DFT results

crystal; symmetry; case; method; remark; result
Ti-Ta-Mn compound TiTaMn; I4mm, No. 107; (100) slab, 10.6 Å film; BEEF-vdW; -; work function 3.95 eV
cupric oxide; P4/nmm, No. 129; -; r2SCAN+D3(BJ); -; density of states within about 0.4 eV of the Fermi level 0.467 states/eV per atom
lithium scandium titanium oxide (LiScTi2O6); Pmc21, No. 26; lead on the lithium site, 1 in 4; hybrid DFT (HSE06); doubtful: it includes the strain energy of another functional's geometry; substitution energy 5.06 eV
rubidium molybdenum selenide (RbMo3Se3); P63/m, No. 176; -; DFT-PBEsol; -; formation energy -0.73 eV per atom
Lu2CCl2; R-3m; sheet, 1 layer; DFT (r2SCAN); -; mean electron effective mass 0.34 electron masses
InGa5As4Sb2; Pmm2; Zn substituting for Ga (site 3 of 5), 1 in 10; r2SCAN+SOC; doubtful: it includes the strain energy of another functional's geometry; substitution energy 0.41 eV
Hf-Ta-Ag compound HfTaAg; P4/nmm, No. 129; (110) slab, 14.4 Å film; r2SCAN+D3(BJ); -; surface energy 2.29 J/m²
Pd-Au-Bi compound Pd2AuBi4; R-3m, No. 166; neutral palladium-site vacancy, 28-atom cell, from the pure elements; optPBE-vdW; doubtful: it includes the strain energy of another functional's geometry; formation energy 0.74 eV
scandium zirconium oxide (Sc3ZrO); Pm-3m, No. 221; neutral interstitial scandium, 35-atom cell; WC; -; density of states within about 0.4 eV of the Fermi level 1.098 states/eV per atom
Pd12PtCuVTa; Immm, No. 71; -; DFT-PBEsol; -; volume 14.4 Å³ per atom
Pt2Cu; Cmcm; (100) surface, 3.8 Å film; hybrid DFT (HSE06); -; calculated band gap 0.00 eV
TiTaCu2Ge4; P4mm; neutral Ta vacancy, 32-atom cell, from the pure elements; AM05; doubtful: it includes the strain energy of another functional's geometry; formation energy 2.33 eV
BaAuIn2Ge; I4mm; neutral In vacancy, 25-atom cell, from the pure elements; rev-vdW-DF2; doubtful: it includes the strain energy of another functional's geometry; formation energy 0.84 eV
Ca2PF; Pmmn, No. 59; (010) slab, 8.5 Å film; DFT (LDA); -; ionization potential 1.84 eV
Sc-Pt-Sn compound ScPt12Sn3; P4/mmm, No. 123; neutral hydrogen interstitial, 32-atom cell; rMS-RPBEl; -; density of states within about 0.4 eV of the Fermi level 0.358 states/eV per atom
Sc4TiMnNi6; P-3m1; -; SCAN+rVV10; -; net magnetic moment 0.31 μB per atom
Mg-Y-Pt-Al compound Mg3Y3Pt2Al; P-62m, No. 189; (10-10) slab, 6.4 Å film; hybrid DFT (HSE06); -; calculated band gap 0.00 eV
B2 TiRu; Pm-3m; Mn substituting for Ru, 1 in 16; DFT-PBEsol; doubtful; substitution energy 0.73 eV
Rb3CsTeSSe4; Cm, No. 8; -; DFT (r2SCAN); -; "hole mass (harmonic mean over directions) 2.345 m_e; energy of mixing from Rb4TeSSe4 and Cs4TeSSe4 in the Cm structure -0.994 meV/atom"
Au2Cu3; R-3m; (0001) surface, 14.3 Å film; DFT (r2SCAN); -; work function 4.59 eV
ZnN6; C2; Mo substituting for Zn, 12.5% Mo; DFT (r2SCAN); -; "calculated widest gap near the Fermi level 1.134 eV; calculated gap between filled and empty levels 1.134 eV"
Ru-Cu-Al compound RuCuAl4; P4/mmm, No. 123; neutral antisite aluminum on the copper sublattice, under +0.75% of biaxial strain in the (001) plane, 24-atom cell; DFT-PBEsol; -; "mean outward shift of the defect site's first shell of neighbours 0.111 Å; largest shift of a host atom 0.111 Å"
YTlGeBr6; P312; neutral Tl interstitial, 27-atom cell; LAK; -; calculated widest gap near the Fermi level 2.856 eV
Ag5Al; P4/mmm; neutral Al-on-Ag antisite (site 3 of 3), 24-atom cell, Ag-rich; r2SCAN+D3(BJ)-ATM; -; formation energy -0.09 eV